Simulation summary

The band of the rock of CH3 bonded to O (4 modes per cell) at the reacting site after the step N-H* + SiPh(OMe)3 → N-SiPh(OMe)2* + MeOH on β-Si3N4(0001) with 6.0 NH2 and 6.0 NH per nm² (1.5 nm² cell) was studied in DFT (PBEsol) (remark: not checked against measurements; the product may have lower forms; rough, from few k-points), where its IR intensity per cell summed over both in-plane directions equals 160 km/mol.

A Ga atom (bonded to 5 O at 1.82 to 2.29 Å) in amorphous In-Ga oxide (In:Ga = 1:2) (defect-free, quenched sample 3) was studied in HSE06 on r²SCAN geometries (remark: such values missed their lab check; a learned potential made the glass; the sign means little, as η is near 1), where its nuclear quadrupole coupling constant C_Q of ⁷¹Ga equals -24.3 MHz.

Within HSE06 ΔSCF on r²SCAN+rVV10 geometries, a W atom (in Cl3H2NW; bonded to N and 3 Cl, and to 2 O of the surface) of the adsorbed product of the step O-WCl4* + NH3 → O-WCl3(NH2)* + HCl (earlier: WCl5 binds at O-H and loses Cl as HCl) on α-cristobalite SiO2(101) with 4.9 single silanols per nm² (coverage 0.61 per nm²) (remark: its lab check passed, but had no case like this; its calibration, in a metal, may not carry over; the product may have lower forms; about the mean of a spin-split line; less sure for a transition metal in a compound) is found to have a W 4f7/2 core-level binding energy (CLBE, from the surface's pre-adsorption vacuum level, aligned to one measured peak) of 40.91 eV.

Within a mean-field microkinetic model on r²SCAN+rVV10//rev-vdW-DF2 (worse than guessing on published processes), thermal ALD of TiSi2 on Si/Ti-terminated C54-TiSi2(131) (axes a < b < c) from Ti(N(CH3)2)2Cl2, then SiHCl3, then H2 (doses: 10 Pa for 2 s then 100 Pa for 10 s then 100 Pa for 10 s, with 5 s purges) (remark: this model missed its lab check; growth from the precursor alone may be false; the model has no sink for the precursor's carbon, so any that stays limits growth; some by-products' volatility is assumed; saturation is unsure, as dense layers rebuild the surface; no growth of TiSi2, with solid Si3N4 favoured; that may be false, as this functional puts deposition too far uphill) is found to have a net GPC (Si, 400 °C) of 0.22 atoms/nm² and a net GPC (Ti, 400 °C) of 0.11 atoms/nm².

thermal ALD of Ir on Ir(100) using Ir(C2H4)2(acac) and O3 (doses: 10 Pa for 2 s then 100 Pa for 10 s, with 5 s purges, acac: acetylacetonate) was studied in a mean-field microkinetic model on r²SCAN+rVV10//rev-vdW-DF2 (worse than guessing on published processes) (remark: this model missed its lab check; the precursor already loosens a ligand as it lands; the model has no sink for the precursor's carbon, so any that stays limits growth), where its lowest deposition temperature within the ALD window, scanned from 50 to 400 °C equals 100 °C.

Within r²SCAN+rVV10, a free-standing HfO2 slab (parent phase: polar orthorhombic Pca21, orientation: (011), cation layers: 8) (polar c axis, 3 NH substituting for O per face in a 37 Å² surface cell) (remark: not checked against measurements; it may have no barrier to the lower form; sensitive to the arrangement of H; only metastable; the k-mesh can miss a band edge) is found to have a χ (bulk CBM, P⁺ surface) of -0.08 eV and an E_vac − E_CBM(bulk) at the negative polar face of 0.77 eV.

Within hybrid DFT (HSE06), the Ca_Al–Hf_Al center in AlN (aluminum nitride) (charge-state-specific ground-state geometry) (remark: not checked against measurements) is found to have a formation energy change ΔE_form of the defect in charge state 0 for a -1.5% hydrostatic change in cell volume of 401 meV, a formation energy change ΔE_form of the defect in charge state 0 for a +1.5% hydrostatic change in cell volume of -391 meV, an E_form(ε_biax = -2%) − E_form(ε_biax = 0), (001) plane, q = 0 of 981 meV, an E_form(ε_biax = +2%) − E_form(ε_biax = 0), (001) plane, q = 0 of -1009 meV, a strain-induced shift in formation energy for the lowest-energy defect orientation, uniaxial stress along [100], -1% strain, q = 0 of 173 meV and a strain-induced shift in formation energy for the lowest-energy defect orientation, uniaxial stress along [100], +1% strain, q = 0 of -183 meV.

Within LAK on r²SCAN geometries, an H atom (neighbours Zn at 1.63 Å (which has 3 O), Zn at 1.87 Å (3 O); nearest O at 2.49 and 2.70 Å) at an O vacancy holding one H (charge -1; as H on metal; the missing O was bonded to 1 Ga and 2 Zn; nearest metals Ga at 1.5 Å, Zn at 1.5 Å, Zn at 1.9 Å, Zn at 3.1 Å and Zn at 3.2 Å) in amorphous oxide of Ga and Zn in the atomic ratio 1:5 (remark: such values missed their lab check, which had only other elements; a learned potential made the glass; it may ionize in a larger cell; metals trap two of the electrons, and in HSE06 such forms are almost never as stable as charge +1) is found to have a ²H QCC (C_Q) of 0.048 MHz and a quadrupole asymmetry parameter η of 0.54.